Relaxed structures from a DFT study of C on Si's site near the interface of Al2O3 on 4H-SiC(0001)

They can include metastable forms and reference structures, such as a clean host or a free molecule. Learned potentials proposed many of the starting structures, and made any amorphous part.

A periodic cell (Al50C76H4O81Si74, charge -1, net moment 1 μB), relaxed in r2SCAN:
285
Lattice="11.0974 0 0 -0.4268 11.0892 0 0.2194 0.2714 24.2736" pbc="T T T"
C 8.178 0.775 0.124
C 10.331 3.061 0.223
C 7.318 3.725 0.206
C 4.285 4.419 0.177
C 6.489 6.635 0.224
C 0.445 8.185 0.22
C 5.585 9.603 0.189
C 0.058 0.072 0.302
C 5.175 1.49 0.306
C 3.436 7.49 0.289
C 8.677 8.891 0.275
C 2.59 10.455 0.304
C 2.218 2.322 0.398
C 1.299 5.218 0.387
C 9.47 5.959 0.416
Si 6.484 0.242 0.812
Si 8.607 2.502 0.797
Si 5.61 3.244 0.842
Si 4.748 6.165 0.782
Si 6.883 8.372 0.814
Si 0.461 1.824 0.897
Si 7.741 5.43 0.902
Si 1.715 6.994 0.893
Si 3.929 9.179 0.927
Si 0.874 9.878 0.897
Si 8.998 10.662 0.865
Si 3.497 1.053 0.995
Si 2.649 4.048 1.026
Si 9.917 7.676 0.999
Si 10.711 4.723 1.06
C 6.47 0.27 2.725
C 8.604 2.503 2.724
C 5.607 3.236 2.729
C 4.759 6.187 2.706
C 6.89 8.405 2.742
C 3.477 1.039 2.834
C 0.496 1.794 2.787
C 7.751 5.453 2.768
C 1.77 6.947 2.802
C 9.886 7.686 2.848
C 3.898 9.169 2.804
C 0.912 9.911 2.783
C 9.017 10.646 2.761
C 2.636 4.029 2.878
C 10.729 4.725 2.884
Si 1.759 0.546 3.425
Si 9.869 1.287 3.398
Si 6.894 2.006 3.373
Si 3.931 2.776 3.443
Si 9.001 4.219 3.441
Si 6.052 4.95 3.427
Si 8.159 7.172 3.415
Si 5.168 7.871 3.419
Si 2.184 8.679 3.429
Si 10.296 9.422 3.424
Si 7.305 10.129 3.386
Si 4.347 10.885 3.424
Si 0.927 3.508 3.471
Si 3.108 5.766 3.474
Si 0.071 6.461 3.471
C 6.142 4.866 5.22
C 1.762 0.552 5.31
C 9.879 1.28 5.296
C 6.899 1.969 5.276
C 3.926 2.765 5.319
C 0.965 3.53 5.341
C 9.055 4.22 5.321
C 0.069 6.463 5.342
C 8.158 7.175 5.301
C 2.167 8.696 5.316
C 10.291 9.424 5.309
C 7.279 10.096 5.282
C 4.324 10.883 5.306
C 3.189 5.844 5.408
C 5.069 7.792 5.382
Si 6.461 0.27 5.913
Si 3.478 1.045 5.924
Si 0.496 1.791 5.935
Si 8.585 2.506 5.916
Si 5.654 3.276 5.886
Si 2.693 4.048 5.944
Si 10.743 4.731 5.946
Si 7.71 5.434 5.891
Si 9.858 7.691 5.927
Si 6.835 8.358 5.927
Si 3.875 9.159 5.944
Si 0.896 9.92 5.936
Si 8.995 10.637 5.916
Si 1.773 6.977 5.964
C 4.439 6.524 6.087
C 4.689 6.283 7.633
C 6.442 0.294 7.802
C 3.462 1.053 7.808
C 0.481 1.784 7.82
C 8.574 2.517 7.812
C 5.616 3.271 7.789
C 2.618 4.013 7.821
C 10.719 4.74 7.829
C 7.732 5.483 7.787
C 1.739 6.967 7.842
C 9.856 7.71 7.806
C 6.862 8.437 7.806
C 3.871 9.197 7.833
C 0.899 9.915 7.822
C 8.998 10.659 7.804
Si 8.134 0.793 8.433
Si 5.176 1.553 8.412
Si 2.196 2.289 8.438
Si 10.281 3.008 8.432
Si 7.309 3.782 8.434
Si 4.338 4.532 8.361
Si 9.427 5.988 8.432
Si 6.425 6.702 8.378
Si 3.447 7.47 8.436
Si 8.565 8.93 8.433
Si 10.714 11.142 8.432
Si 1.327 5.236 8.454
Si 0.458 8.188 8.455
Si 5.585 9.667 8.456
Si 2.6 10.43 8.456
C 8.113 0.79 10.334
C 5.171 1.564 10.291
C 10.267 2.996 10.319
C 4.329 4.518 10.286
C 9.447 6.009 10.31
C 6.439 6.707 10.293
C 3.444 7.456 10.348
C 8.562 8.943 10.315
C 10.717 11.129 10.32
C 2.196 2.295 10.354
C 7.321 3.803 10.358
C 1.321 5.217 10.363
C 0.47 8.177 10.354
C 5.575 9.667 10.366
C 2.599 10.439 10.365
Si 0.472 1.775 10.901
Si 8.549 2.512 10.889
Si 5.617 3.287 10.893
Si 2.63 4.023 10.92
Si 10.681 4.738 10.938
Si 4.753 6.233 10.925
Si 8.986 10.662 10.904
Si 6.398 0.308 10.973
Si 3.484 1.081 10.954
Si 7.768 5.55 11.008
Si 1.743 6.931 10.961
Si 9.845 7.728 10.957
Si 6.857 8.422 10.974
Si 3.868 9.175 10.953
Si 0.896 9.897 10.954
H 0.505 1.724 12.377
H 4.728 6.192 12.419
O 10.574 4.679 12.526
O 9.064 10.739 12.543
O 6.177 0.37 12.613
O 3.629 1.172 12.638
O 8.432 2.451 12.558
O 5.606 3.215 12.574
O 2.792 4.04 12.609
O 7.977 5.715 12.646
O 1.825 6.882 12.632
O 9.733 7.903 12.617
O 6.891 8.277 12.577
O 3.746 9.266 12.612
O 0.877 9.704 12.605
Al 4.028 2.93 13.538
Al 8.096 7.429 13.541
Al 4.24 10.842 13.468
Al 9.348 4.112 13.649
Al 9.556 1.058 13.743
Al 6.896 2.365 13.733
Al 2.005 8.5 13.668
Al 10.147 9.445 13.684
Al 2.549 5.44 13.912
O 10.319 2.631 14.135
O 10.461 11.129 14.418
O 7.955 1.038 14.603
O 5.139 1.974 14.63
O 7.728 3.778 14.581
O 8.677 8.918 14.612
O 2.71 10.151 14.6
O 3.931 4.41 14.722
O 2.874 7.098 14.725
O 0.463 8.777 14.773
O 2.017 1.679 14.889
O 1.263 4.561 14.949
Al 1.079 11.053 14.864
O 9.757 5.237 15.043
Al 0.7 2.81 15.052
O 5.145 10.48 15.133
O 7.613 6.824 15.231
Al 7.939 5.141 15.719
Al 6.683 11.19 15.778
Al 0.133 5.499 15.969
Al 3.817 9.625 16.061
Al 4.733 1.388 16.234
Al 8.138 8.387 16.216
Al 4.436 4.403 16.41
Al 2.834 7.171 16.483
O 10.95 2.4 16.635
O 0.966 6.9 16.618
Al 0.364 8.627 16.599
O 0.578 10.677 16.617
O 6.225 4.389 16.757
O 4.529 8.012 16.821
O 2.307 8.89 16.848
O 6.392 1.39 16.891
O 7.358 10.018 16.898
O 3.464 11.132 17.02
O 4.043 2.784 17.129
O 9.696 8.465 17.15
O 8.881 5.069 17.311
O 3.247 5.542 17.262
Al 0.227 0.948 17.555
O 0.342 4.713 17.63
Al 6.842 2.953 17.693
O 7.285 7.446 17.712
Al 10.032 3.578 17.753
Al 1.917 10.448 17.854
O 8.523 2.632 18.088
Al 5.622 7.779 18.207
O 1.838 1.104 18.375
Al 1.875 5.173 18.413
Al 8.637 6.477 18.358
O 9.649 11.233 18.537
Al 3.276 2.116 18.575
O 0.578 9.068 18.621
Al 7.12 10.311 18.686
O 5.54 9.481 18.89
Al 9.897 9.071 18.986
O 10.627 2.629 19.239
O 2.374 3.559 19.199
O 2.694 10 19.348
Al 9.145 1.466 19.403
O 6.153 3.46 19.358
O 9.824 7.233 19.417
O 7.367 0.81 19.549
O 4.599 1.186 19.474
O 5.355 6.461 19.518
O 8.183 9.293 19.611
O 1.694 6.438 19.681
Al 4.306 10.467 19.682
O 8.131 5.504 19.76
Al 1.78 8.424 19.84
Al 6.471 5.116 19.948
Al 1.011 2.837 20.117
Al 5.912 2.049 20.461
O 3.378 8.13 20.614
Al 9.438 6.279 20.924
O 10.202 9.703 20.939
O 1.519 1.365 21.044
Al 4.427 6.894 21.075
O 9.618 1.159 21.201
O 0.689 4.18 21.193
Al 1.517 5.811 21.435
Al 8.52 9.18 21.415
O 4.517 10.323 21.444
Al 11.156 0.258 21.495
O 1.365 9.094 21.528
O 4.419 2.553 21.606
O 3.429 5.464 21.6
O 11.031 6.843 21.732
O 8.286 7.389 21.707
O 7.208 2.335 21.786
O 6.453 5.143 21.782
O 5.737 7.877 21.854
O 9.26 4.684 22.008
O 7.272 10.355 21.969
Al 2.98 1.438 22.144
Al 3.025 9.329 22.06
Al 8.264 0.939 22.39
Al 7.666 3.951 22.522
Al 5.758 9.593 22.501
Al 3.939 4.062 22.631
Al 6.891 6.781 22.577
Al 0.006 8.509 22.552
Al 10.854 4.203 22.746
O 2.76 10.954 23.044
O 0.39 0.346 23.147
O 3.526 8.029 23.131
O 9.372 9.132 23.122
O 2.607 2.817 23.191
O 1.244 5.259 23.225
H 5.365 1.737 23.486
H 9.755 6.285 23.604

A periodic cell (Al50C76H4O81Si74), relaxed in r2SCAN:
285
Lattice="11.0974 0 0 -0.4268 11.0892 0 0.2194 0.2714 24.2736" pbc="T T T"
C 8.169 0.785 0.124
C 10.318 3.068 0.224
C 7.304 3.737 0.219
C 4.271 4.427 0.179
C 6.476 6.645 0.225
C 0.431 8.192 0.216
C 5.576 9.617 0.188
C 0.05 0.078 0.299
C 5.167 1.511 0.327
C 3.422 7.502 0.284
C 8.667 8.9 0.271
C 2.582 10.464 0.298
C 2.206 2.327 0.39
C 1.282 5.224 0.386
C 9.444 5.966 0.439
Si 6.476 0.256 0.809
Si 8.596 2.51 0.794
Si 4.731 6.178 0.76
Si 6.878 8.387 0.804
Si 0.45 1.83 0.89
Si 5.598 3.267 0.856
Si 7.713 5.438 0.917
Si 1.7 7.001 0.881
Si 3.92 9.19 0.917
Si 0.866 9.884 0.89
Si 8.99 10.671 0.86
Si 3.485 1.061 0.992
Si 2.631 4.05 1.016
Si 9.906 7.686 0.995
Si 10.693 4.728 1.057
C 6.461 0.291 2.729
C 8.59 2.514 2.726
C 4.729 6.215 2.685
C 6.889 8.421 2.734
C 3.469 1.045 2.835
C 0.485 1.797 2.785
C 5.593 3.274 2.769
C 7.709 5.462 2.809
C 1.756 6.951 2.795
C 9.879 7.693 2.849
C 3.892 9.18 2.798
C 0.909 9.914 2.782
C 9.012 10.656 2.76
C 2.617 4.026 2.868
C 10.706 4.731 2.888
Si 1.749 0.548 3.422
Si 9.859 1.296 3.396
Si 6.882 2.028 3.369
Si 3.906 2.777 3.445
Si 8.98 4.228 3.436
Si 5.98 5.016 3.421
Si 3.081 5.76 3.448
Si 8.156 7.194 3.417
Si 5.171 7.896 3.393
Si 2.181 8.68 3.422
Si 10.293 9.431 3.421
Si 7.302 10.149 3.381
Si 4.341 10.892 3.418
Si 0.905 3.509 3.465
Si 0.063 6.466 3.466
C 1.754 0.548 5.309
C 9.86 1.299 5.296
C 6.864 2.054 5.276
C 3.896 2.755 5.323
C 0.922 3.528 5.338
C 8.97 4.251 5.32
C 0.091 6.458 5.339
C 8.169 7.206 5.305
C 5.128 7.747 5.344
C 2.182 8.682 5.311
C 10.294 9.432 5.307
C 7.279 10.139 5.28
C 4.33 10.863 5.302
C 5.873 5.128 5.356
C 3.235 5.787 5.374
Si 6.447 0.306 5.915
Si 3.469 1.022 5.929
Si 0.482 1.786 5.939
Si 8.568 2.523 5.929
Si 5.582 3.308 5.927
Si 2.657 4.027 5.946
Si 10.708 4.743 5.948
Si 7.68 5.505 5.932
C 4.747 6.219 5.925
Si 9.882 7.701 5.931
Si 6.853 8.394 5.926
Si 3.9 9.119 5.931
Si 0.904 9.912 5.936
Si 8.998 10.65 5.92
Si 1.815 6.955 5.953
C 4.75 6.222 7.607
C 6.446 0.299 7.798
C 3.466 1.038 7.808
C 0.481 1.777 7.82
C 8.572 2.519 7.816
C 5.612 3.267 7.805
C 2.616 3.999 7.821
C 10.715 4.735 7.827
C 7.737 5.487 7.804
C 1.761 6.948 7.827
C 9.87 7.705 7.805
C 6.874 8.438 7.804
C 3.89 9.174 7.816
C 0.909 9.904 7.817
C 9.005 10.659 7.803
Si 8.14 0.79 8.439
Si 5.176 1.54 8.423
Si 2.196 2.273 8.445
Si 10.283 3.002 8.44
Si 4.333 4.513 8.387
Si 9.439 5.988 8.444
Si 6.442 6.705 8.401
Si 3.481 7.436 8.402
Si 8.579 8.93 8.437
Si 10.723 11.133 8.435
Si 7.313 3.779 8.452
Si 1.33 5.222 8.454
Si 0.478 8.177 8.451
Si 5.597 9.663 8.452
Si 2.611 10.409 8.452
C 8.119 0.784 10.335
C 5.177 1.555 10.294
C 10.272 2.988 10.322
C 4.332 4.505 10.298
C 9.454 6.003 10.314
C 6.45 6.703 10.302
C 3.468 7.433 10.315
C 0.485 8.163 10.345
C 8.573 8.937 10.314
C 10.727 11.118 10.32
C 2.202 2.281 10.355
C 7.324 3.798 10.365
C 1.326 5.205 10.358
C 5.585 9.659 10.355
C 2.611 10.422 10.355
Si 0.478 1.764 10.905
Si 8.554 2.505 10.898
Si 5.621 3.275 10.906
Si 2.631 4.009 10.93
Si 10.688 4.73 10.944
Si 4.764 6.221 10.931
Si 1.76 6.918 10.949
Si 3.88 9.158 10.941
Si 8.995 10.656 10.908
Si 6.404 0.297 10.976
Si 3.491 1.065 10.958
Si 7.777 5.546 11.018
Si 9.857 7.722 10.961
Si 6.868 8.42 10.978
Si 0.908 9.883 10.952
H 0.511 1.716 12.38
H 4.734 6.193 12.423
O 10.579 4.677 12.528
O 9.07 10.737 12.543
O 6.178 0.343 12.608
O 3.635 1.153 12.637
O 8.433 2.447 12.561
O 5.607 3.204 12.581
O 2.79 4.025 12.613
O 1.848 6.876 12.615
O 9.744 7.899 12.616
O 6.9 8.281 12.578
O 3.754 9.242 12.597
O 0.888 9.689 12.598
O 7.982 5.717 12.65
Al 8.102 7.432 13.548
Al 4.248 10.816 13.466
Al 4.022 2.913 13.551
Al 6.903 2.371 13.75
Al 9.36 4.11 13.662
Al 2.009 8.488 13.667
Al 10.16 9.439 13.69
Al 9.564 1.052 13.75
Al 2.556 5.431 13.918
O 10.328 2.626 14.133
O 10.48 11.127 14.408
O 7.96 1.035 14.604
O 5.15 1.971 14.634
O 7.738 3.78 14.584
O 8.685 8.918 14.611
O 2.718 10.141 14.589
O 3.935 4.404 14.723
O 2.873 7.091 14.723
O 0.468 8.763 14.77
O 2.036 1.687 14.876
O 1.267 4.56 14.95
Al 1.097 11.06 14.863
O 9.762 5.238 15.048
Al 0.709 2.81 15.053
O 5.152 10.467 15.127
O 7.617 6.826 15.233
Al 7.94 5.144 15.725
Al 6.685 11.185 15.777
Al 0.139 5.5 15.972
Al 3.824 9.621 16.06
Al 4.738 1.39 16.239
Al 8.143 8.388 16.217
Al 4.441 4.405 16.411
Al 2.839 7.17 16.483
O 10.958 2.397 16.632
O 0.974 6.898 16.626
Al 0.371 8.625 16.598
O 0.587 10.681 16.611
O 6.232 4.389 16.754
O 4.533 8.009 16.817
O 2.312 8.89 16.845
O 6.396 1.386 16.892
O 7.363 10.018 16.898
O 3.47 11.13 17.015
O 4.048 2.786 17.131
O 9.701 8.467 17.147
O 8.883 5.068 17.316
O 3.252 5.543 17.263
Al 0.233 0.947 17.555
O 0.345 4.71 17.63
Al 6.847 2.952 17.69
Al 10.036 3.576 17.749
O 7.29 7.447 17.713
Al 1.922 10.45 17.851
O 8.528 2.627 18.083
Al 5.626 7.781 18.202
O 1.844 1.107 18.373
Al 1.876 5.178 18.41
Al 8.641 6.478 18.36
O 9.657 11.229 18.54
Al 3.278 2.123 18.576
O 0.579 9.073 18.618
Al 7.119 10.315 18.683
O 5.541 9.483 18.889
Al 9.897 9.077 18.977
O 10.628 2.627 19.237
O 2.376 3.565 19.202
O 2.696 10.002 19.346
Al 9.149 1.466 19.4
O 6.159 3.461 19.357
O 9.822 7.241 19.42
O 4.599 1.191 19.474
O 5.358 6.462 19.515
O 7.367 0.815 19.554
O 8.184 9.302 19.612
O 1.691 6.441 19.681
Al 4.307 10.472 19.675
O 8.134 5.508 19.766
Al 1.779 8.426 19.834
Al 6.473 5.117 19.945
Al 1.012 2.841 20.114
Al 5.919 2.049 20.454
O 3.376 8.132 20.612
Al 9.434 6.287 20.924
O 1.518 1.368 21.043
O 10.202 9.701 20.952
Al 4.425 6.894 21.061
O 9.618 1.162 21.202
O 0.682 4.183 21.193
Al 1.509 5.816 21.43
Al 8.515 9.186 21.41
O 4.512 10.33 21.439
Al 11.156 0.261 21.492
O 1.363 9.1 21.523
O 4.421 2.556 21.608
O 3.423 5.471 21.604
O 11.025 6.846 21.737
O 8.282 7.396 21.711
O 7.205 2.341 21.794
O 6.446 5.147 21.784
O 5.727 7.881 21.859
O 9.251 4.692 22.02
Al 3.023 9.335 22.047
O 7.268 10.361 21.972
Al 2.983 1.442 22.134
Al 8.261 0.944 22.383
Al 7.657 3.958 22.525
Al -0.005 8.523 22.536
Al 5.752 9.6 22.494
Al 3.937 4.064 22.622
Al 6.885 6.786 22.572
Al 10.846 4.203 22.739
O 2.76 10.961 23.044
O 0.388 0.35 23.147
O 3.514 8.045 23.132
O 9.363 9.142 23.126
O 2.603 2.818 23.187
O 1.23 5.258 23.227
H 5.361 1.784 23.506
H 9.704 6.283 23.624

A periodic cell (Al50C76H4O81Si74, charge +1, net moment 1 μB), relaxed in r2SCAN:
285
Lattice="11.0974 0 0 -0.4268 11.0892 0 0.2194 0.2714 24.2736" pbc="T T T"
C 8.172 0.798 0.12
C 10.317 3.08 0.228
C 7.301 3.747 0.224
C 4.272 4.442 0.185
C 6.477 6.657 0.223
C 0.436 8.196 0.222
C 5.58 9.631 0.172
C 0.054 0.09 0.291
C 5.167 1.525 0.324
C 3.421 7.515 0.28
C 8.678 8.913 0.253
C 2.58 10.479 0.274
C 2.207 2.34 0.385
C 1.281 5.234 0.39
C 9.438 5.974 0.452
Si 6.479 0.269 0.795
Si 8.597 2.521 0.79
Si 4.733 6.195 0.752
Si 6.893 8.405 0.772
Si 8.996 10.684 0.847
Si 0.451 1.841 0.883
Si 5.597 3.279 0.853
Si 7.704 5.446 0.921
Si 1.705 7.007 0.882
Si 3.914 9.214 0.884
Si 0.869 9.894 0.88
Si 3.482 1.073 0.979
Si 2.631 4.061 1.014
Si 9.907 7.695 0.992
Si 10.691 4.737 1.059
C 6.463 0.306 2.723
C 8.59 2.526 2.729
C 4.735 6.25 2.7
C 6.917 8.45 2.692
C 3.463 1.06 2.826
C 0.489 1.809 2.783
C 5.587 3.287 2.776
C 7.694 5.471 2.83
C 1.766 6.954 2.813
C 3.88 9.217 2.757
C 0.912 9.921 2.777
C 9.025 10.673 2.751
C 2.619 4.038 2.874
C 10.703 4.74 2.894
C 9.882 7.7 2.85
Si 5.192 7.977 3.317
Si 1.748 0.555 3.415
Si 9.864 1.308 3.391
Si 6.883 2.039 3.361
Si 3.9 2.781 3.438
Si 8.976 4.237 3.44
Si 5.958 5.026 3.421
Si 3.098 5.762 3.448
Si 8.155 7.208 3.407
Si 2.188 8.691 3.409
Si 10.296 9.44 3.414
Si 7.317 10.173 3.363
Si 4.339 10.915 3.401
Si 0.903 3.517 3.462
Si 0.065 6.472 3.467
C 5.23 8.135 5.182
C 1.75 0.546 5.307
C 9.866 1.313 5.295
C 6.869 2.057 5.274
C 3.886 2.759 5.324
C 0.908 3.524 5.34
C 8.957 4.26 5.326
C 0.099 6.456 5.342
C 8.16 7.209 5.301
C 2.193 8.677 5.304
C 10.296 9.433 5.304
C 7.317 10.186 5.269
C 4.321 10.916 5.292
C 5.822 5.119 5.397
C 3.263 5.754 5.414
Si 6.452 0.31 5.912
Si 3.453 1.029 5.932
Si 0.477 1.78 5.943
Si 8.572 2.527 5.935
Si 5.574 3.244 5.947
Si 9.884 7.701 5.931
Si 6.902 8.456 5.914
Si 3.887 9.186 5.92
Si 0.903 9.906 5.934
Si 9.018 10.669 5.92
Si 2.62 3.973 5.968
Si 10.699 4.745 5.955
Si 7.676 5.511 5.952
Si 1.814 6.957 5.972
C 4.644 5.834 6.079
C 4.732 6.16 7.581
C 6.444 0.286 7.794
C 3.461 1.027 7.811
C 0.475 1.766 7.824
C 8.568 2.509 7.819
C 5.608 3.248 7.813
C 2.605 3.98 7.832
C 10.709 4.724 7.83
C 7.737 5.472 7.81
C 1.748 6.935 7.833
C 9.863 7.696 7.803
C 6.865 8.424 7.79
C 3.891 9.156 7.802
C 0.905 9.893 7.815
C 9.003 10.65 7.803
Si 8.139 0.778 8.445
Si 5.173 1.514 8.436
Si 10.278 2.99 8.449
Si 4.313 4.443 8.435
Si 6.449 6.685 8.39
Si 3.458 7.42 8.394
Si 8.576 8.92 8.439
Si 5.594 9.65 8.449
Si 10.718 11.12 8.443
Si 2.182 2.248 8.463
Si 7.313 3.762 8.466
Si 1.316 5.208 8.469
Si 9.439 5.98 8.452
Si 0.467 8.17 8.458
Si 2.605 10.393 8.456
C 8.114 0.772 10.336
C 5.172 1.539 10.3
C 10.266 2.975 10.327
C 4.324 4.484 10.316
C 9.447 5.992 10.316
C 6.438 6.691 10.284
C 3.464 7.416 10.3
C 0.479 8.15 10.345
C 8.567 8.926 10.311
C 5.58 9.646 10.345
C 10.723 11.104 10.323
C 2.195 2.264 10.365
C 7.316 3.786 10.37
C 1.319 5.19 10.365
C 2.607 10.406 10.353
Si 0.469 1.748 10.916
Si 8.548 2.492 10.909
Si 5.619 3.254 10.926
Si 4.76 6.211 10.93
Si 3.878 9.144 10.94
Si 8.99 10.644 10.915
Si 6.402 0.279 10.98
Si 3.487 1.047 10.968
Si 2.616 3.992 10.95
Si 10.677 4.719 10.952
Si 7.768 5.538 11.02
Si 1.754 6.906 10.953
Si 9.85 7.712 10.968
Si 6.861 8.41 10.971
Si 0.903 9.868 10.957
H 0.504 1.702 12.389
H 4.736 6.189 12.419
O 10.565 4.673 12.534
O 9.065 10.729 12.546
O 6.174 0.314 12.605
O 3.633 1.131 12.641
O 8.426 2.438 12.566
O 5.596 3.188 12.592
O 2.78 4.01 12.624
O 7.959 5.723 12.644
O 1.852 6.866 12.612
O 9.736 7.891 12.617
O 6.888 8.272 12.568
O 3.756 9.222 12.591
O 0.887 9.671 12.597
Al 4.251 10.79 13.472
Al 4.001 2.886 13.576
Al 8.09 7.431 13.552
Al 9.365 4.097 13.682
Al 2 8.474 13.679
Al 10.164 9.427 13.701
Al 9.565 1.039 13.759
Al 6.902 2.372 13.768
Al 2.558 5.422 13.934
O 10.334 2.615 14.133
O 10.496 11.12 14.399
O 7.959 1.03 14.606
O 5.151 1.957 14.642
O 7.741 3.78 14.588
O 8.678 8.919 14.608
O 2.717 10.133 14.584
O 3.933 4.393 14.727
O 2.871 7.083 14.725
O 0.462 8.736 14.772
O 2.054 1.705 14.855
Al 1.111 11.076 14.863
O 1.263 4.562 14.952
Al 0.713 2.815 15.056
O 9.763 5.232 15.056
O 5.159 10.446 15.122
O 7.615 6.824 15.232
Al 7.936 5.144 15.735
Al 6.684 11.176 15.776
Al 0.139 5.503 15.98
Al 3.831 9.615 16.063
Al 8.144 8.387 16.219
Al 4.743 1.393 16.253
Al 4.445 4.407 16.416
Al 2.845 7.169 16.487
O 10.966 2.397 16.629
O 0.983 6.893 16.64
Al 0.376 8.62 16.604
O 0.597 10.691 16.602
O 6.238 4.388 16.751
O 4.536 8.005 16.817
O 2.316 8.89 16.842
O 6.402 1.381 16.895
O 7.367 10.016 16.899
O 3.476 11.126 17.011
O 4.053 2.789 17.137
O 9.704 8.465 17.145
O 8.884 5.072 17.322
O 3.258 5.543 17.265
Al 0.239 0.95 17.557
O 0.346 4.71 17.633
Al 6.853 2.951 17.69
Al 10.038 3.578 17.749
O 7.294 7.447 17.713
Al 1.927 10.454 17.848
O 8.533 2.624 18.076
Al 5.631 7.784 18.2
O 1.851 1.111 18.369
Al 1.876 5.186 18.408
Al 8.649 6.487 18.363
O 9.663 11.228 18.539
Al 3.277 2.134 18.583
O 0.583 9.079 18.609
Al 7.119 10.319 18.682
O 5.541 9.487 18.884
Al 9.9 9.092 18.974
O 10.631 2.628 19.234
O 2.377 3.575 19.205
O 2.696 10.009 19.347
Al 9.153 1.468 19.396
O 6.168 3.466 19.355
O 9.827 7.253 19.425
O 4.6 1.199 19.476
O 5.362 6.464 19.513
O 7.369 0.82 19.557
O 8.185 9.307 19.61
O 1.692 6.448 19.682
Al 4.308 10.48 19.667
O 8.139 5.519 19.773
Al 1.78 8.431 19.828
Al 6.479 5.121 19.942
Al 1.01 2.853 20.112
Al 5.925 2.053 20.451
O 3.379 8.138 20.607
Al 9.437 6.297 20.925
O 10.209 9.714 20.94
O 1.522 1.381 21.037
Al 4.427 6.898 21.051
O 9.624 1.171 21.2
O 0.682 4.191 21.196
Al 1.512 5.824 21.429
Al 8.526 9.195 21.402
O 4.517 10.338 21.432
Al 11.163 0.27 21.485
O 1.366 9.103 21.521
O 4.427 2.569 21.608
O 3.424 5.482 21.607
O 11.027 6.849 21.744
O 8.287 7.408 21.721
O 7.207 2.348 21.797
O 6.444 5.152 21.785
O 5.724 7.886 21.86
O 9.25 4.701 22.029
Al 3.028 9.343 22.033
O 7.28 10.367 21.971
Al 2.984 1.458 22.122
Al 8.266 0.953 22.375
Al 7.657 3.966 22.523
Al 0.005 8.523 22.532
Al 5.759 9.61 22.476
Al 3.943 4.076 22.617
Al 6.885 6.792 22.565
Al 10.847 4.212 22.738
O 2.758 10.976 23.029
O 0.401 0.377 23.141
O 3.504 8.052 23.129
O 9.386 9.16 23.117
O 2.608 2.832 23.185
O 1.23 5.266 23.235
H 5.362 1.803 23.503
H 9.684 6.282 23.636
